Crystal & System & Functional & Remark & Result \\
\hline
bare In0.5Ga0.5As(110) & Si atom (in Cl3Si; bonded to 3 Cl, and to As of the surface) of reacted SiCl4 (split into Cl3Si (on As) and Cl (on Ga)), coverage 0.69 per nm² & HSE06 ΔSCF on r²SCAN+rVV10 geometries & not checked against measurements; the alloy is an ordered stand-in; other products may be lower & Si 2p3/2 CLS relative to Si coordinated to 4 Cl in an isolated SiCl4 molecule -2.51 eV \\
ZnO(0001) (wurtzite, hydroxylated, 5.6 bridging OH/nm²) & Si atom (in C6H16NSi; bonded to 2 H and N, and to O of the surface) of reacted SiH3(NiPr2) (split into C6H16NSi (on O) and H (on Zn)), coverage 0.92 per nm² & r²SCAN ΔSCF on r²SCAN+rVV10 geometries & not checked against measurements; the slab has an unscreened polarization field; other products may be lower & Si 2p3/2 core-electron binding energy shift (ΔCEBE) relative to Si attached to 3 H and N in an isolated SiH3(NiPr2) molecule -2.08 eV; ΔE_i of the Si 2p3/2 level w.r.t. Si bonded to 3 H and N in gaseous SiH3(NiPr2) -0.70 eV; screening contribution to the Si 2p3/2 CLS relative to gas-phase SiH3(NiPr2) (Si bonded to 3 H and N) -1.38 eV \\
amorphous Al2O3 with 7.2 OH groups/nm² & Si atom (in a molecule with no bond to the surface; bonded to 3 H and N) of intact adsorbed SiH3(NiPr2), coverage 0.90 per nm² & HSE06 ΔSCF on r²SCAN+rVV10 geometries & not checked against measurements; one small patch, and a learned potential made the glass; the surface is metastable, as it has a lower form & Si 2p3/2 core-electron binding energy shift (ΔCEBE) relative to Si attached to 3 H and N in an isolated SiH3(NiPr2) molecule -0.24 eV \\
hydroxylated α-quartz SiO2(0001) (9.7 geminal OH/nm²) & Si atom (bonded to 2 H, and to O of the surface) of intact adsorbed SiH2, coverage 0.70 per nm² & PBEsol ΔSCF on r²SCAN+rVV10 geometries & not checked against measurements & Si 2p3/2 CLS relative to Si coordinated to 2 H in an isolated SiH2 molecule -2.67 eV \\
bare GaN(10-10) & Si atom (in SiH3; bonded to 3 H, and to N of the surface) of reacted SiH4 (split into SiH3 (on N) and H (on Ga)), coverage 1.01 per nm² & PBEsol ΔSCF on r²SCAN+rVV10 geometries & not checked against measurements; other products may be lower & Si 2p3/2 CLS relative to Si coordinated to 4 H in an isolated SiH4 molecule -0.99 eV \\
bare monoclinic-phase HfO2 (-111) substrate & Si atom (bonded to 2 H and 2 N, and to O of the surface) of intact adsorbed SiH2(NHtBu)2, coverage 0.76 per nm² & PBEsol ΔSCF on r²SCAN+rVV10 geometries & not checked against measurements; at best metastable, as a reacted form is lower & core-level Si 2p3/2 binding-energy shift (relative to Si bonded to 2 H and 2 N in gaseous SiH2(NHtBu)2) 0.47 eV \\
β-Si3N4(0001) with 6.0 NH2 and 6.0 NH per nm² & Si atom (in a molecule with no bond to the surface; bonded to H and 3 N) of intact adsorbed SiH(NMe2)3, coverage 0.67 per nm² & PBEsol ΔSCF on r²SCAN+rVV10 geometries & not checked against measurements & Si 2p3/2 binding energy shift referenced to Si bonded to H and 3 N in gaseous SiH(NMe2)3 -0.46 eV \\
hydroxylated anatase TiO2 (001) facet with 4.7 singly coordinated OH groups per nm² & Si atom (bonded to H and 3 Cl, and to O of the surface) of intact adsorbed SiHCl3, coverage 0.78 per nm² & PBEsol ΔSCF on r²SCAN+rVV10 geometries & not checked against measurements; the real surface's full reconstruction is left out & Si 2p3/2 XPS peak shift on the binding-energy scale (zero at Si bonded to H and 3 Cl in gas-phase SiHCl3) -1.53 eV \\
bare TiN(100) surface & Si atom (in SiH3; bonded to 3 H, and to N of the surface) of the adsorbed product of the step SiH3(NSi2H6) → SiH3* + NSi2H6*, coverage 0.86 per nm² & r²SCAN ΔSCF on r²SCAN+rVV10 geometries & not checked against measurements; the program warned about the relaxation's electronic state; the product may have lower forms & vacuum-referenced Si 2p3/2 BE shift (adsorbate-free substrate's work function added) from the gas-phase SiH3(NSi2H6) value for Si with bonds to 3 H and N -2.66 eV; initial-state part of the Si 2p3/2 shift (relative to Si bonded to 3 H and N in gaseous SiH3(NSi2H6), after adding the adsorbate-free surface's work function) -0.05 eV; final-state (screening) part of the Si 2p3/2 shift (relative to Si bonded to 3 H and N in gaseous SiH3(NSi2H6), after adding the adsorbate-free surface's work function) -2.61 eV \\
(-111)-oriented monoclinic ZrO2 after surface hydroxylation (4.5 × 10¹⁴ OH/cm² in bridging sites) & Si atom (bonded to O and 3 C) of intact adsorbed SiMe3(OEt), coverage 0.75 per nm² & PBEsol ΔSCF on r²SCAN+rVV10 geometries & not checked against measurements; a bond of the surface opens & core-level Si 2p3/2 binding-energy shift (relative to Si bonded to O and 3 C in gaseous SiMe3(OEt)) 0.14 eV \\
bare Ge(100), with buckled dimers (p(2×2)) & Si atom (bonded to N and 3 C; one of 2 alike) of intact adsorbed SiMe3(NHSiMe3), coverage 0.78 per nm² & r²SCAN ΔSCF on r²SCAN+rVV10 geometries & not checked against measurements & Si 2p3/2 CLS vs. Si bonded to N and 3 C in gas-phase SiMe3(NHSiMe3) 0.23 eV; initial-state part of the Si 2p3/2 shift (relative to Si bonded to N and 3 C in gaseous SiMe3(NHSiMe3)) 1.72 eV; final-state (screening) part of the Si 2p3/2 shift (relative to Si bonded to N and 3 C in gaseous SiMe3(NHSiMe3)) -1.49 eV \\
clean p(2×2)-reconstructed Si0.5Ge0.5(100) surface with asymmetric dimers & Si atom (in SiH3; bonded to 3 H, and to Ge of the surface) of reacted trisilylamine (split into SiH3 (on Ge) and H6NSi2 (on Si)), coverage 0.82 per nm² & HSE06 ΔSCF on r²SCAN+rVV10 geometries & not checked against measurements; one random arrangement of the alloy; other products may be lower & Si 2p3/2 core-electron binding energy shift (ΔCEBE) relative to Si attached to 3 H and N in an isolated SiH3(NSi2H6) molecule -2.05 eV \\
TaN(100) (cubic, clean, distorted) & Si atom (bonded to H and 3 Cl, and to Ta of the surface) of intact adsorbed SiHCl3, coverage 0.65 per nm² & RPBE ΔSCF on r²SCAN+rVV10 geometries & not checked against measurements; the thin slab distorts; the surface is metastable, as it has a lower form; partly dissociated, with a bond stretched by over 18%; the slab is probably too thin, so it may be 0.4 eV off; at best metastable, as a reacted form is lower & ΔBE(Si 2p3/2) vs. Si bonded to H and 3 Cl in SiHCl3(g) (adsorbate-free surface work function added) -4.92 eV \\
bare InP(110) surface & Si atom (bonded to N and 3 C; one of 2 alike) of intact adsorbed SiMe3(NHSiMe3), coverage 0.68 per nm² & PBEsol ΔSCF on r²SCAN+rVV10 geometries & not checked against measurements & Si 2p3/2 CLS vs. Si bonded to N and 3 C in gas-phase SiMe3(NHSiMe3) 0.13 eV \\
bare zinc-blende ZnS(110) & Si atom (bonded to N and 3 C) of intact adsorbed SiMe3(NMe2), coverage 0.82 per nm² & HSE06 ΔSCF on r²SCAN+rVV10 geometries & not checked against measurements & Si 2p3/2 core-level shift (CLS) referenced to Si with one N and 3 C neighbors in the free SiMe3(NMe2) molecule 0.47 eV \\
bare Ru(0001) & Si atom (in C3H9Si; bonded to 3 C, and to 3 Ru of the surface) of the adsorbed product of the step SiMe3(NMe2) → SiMe3* + NMe2*, coverage 0.99 per nm² & RPBE ΔSCF on r²SCAN+rVV10 geometries & not checked against measurements; the product may have lower forms & core-level Si 2p3/2 binding-energy shift (relative to Si bonded to N and 3 C in gaseous SiMe3(NMe2), after adding the adsorbate-free surface's work function) -1.16 eV \\
AlN(0001), with three F for every four top Al atoms & Si atom (in C3H9Si; bonded to 3 C, and to F of the surface) of reacted SiMe3Cl (split into C3H9Si (on F) and Cl (on Al)), coverage 1.00 per nm² & PBEsol ΔSCF on r²SCAN+rVV10 geometries & not checked against measurements; the slab has an unscreened polarization field; other products may be lower & core-level shift (CLS) of Si 2p3/2 relative to the Si atom with 3 C and one Cl as nearest neighbors in the free Me3SiCl molecule 0.23 eV \\
clean Au(111) surface & Si atom (in ClH2Si; bonded to 2 H and Cl, and to Au of the surface) of the adsorbed product of the step SiH2Cl2 → SiH2Cl* + Cl*, coverage 0.86 per nm² & PBEsol ΔSCF on r²SCAN+rVV10 geometries & not checked against measurements; the real surface's full reconstruction is left out; the product may have lower forms & vacuum-referenced Si 2p3/2 binding-energy shift (work function of the adsorbate-free surface added) vs. gas-phase SiH2Cl2 (Si bonded to 2 H and 2 Cl) -3.39 eV \\